Computed values

- perovskite KMgF3 (space group Pm-3m): r2SCAN meta-GGA incompressibility 78 GPa; vs observed: bulk modulus = 75.6 GPa (perovskite, single crystal, 298 K, adiabatic, ultrasonic pulse)
- monoclinic TlInCr$_2$O$_8$ (space group C2/m): r2SCAN meta-GGA magnetic moment 0.00 μB/atom
- orthorhombic V$_2$FeB$_4$ (space group Immm): DFT (PBE) density 5.68 g/cc, energy above the lowest-energy combination of other phases 175 meV/atom, E$_{coh}$ 6.32 eV per atom, total DOS at the Fermi energy 0.38 per eV per atom
- GdPdAl (space group Pnma): r2SCAN meta-GGA average volume per atom 20.1 Å³/atom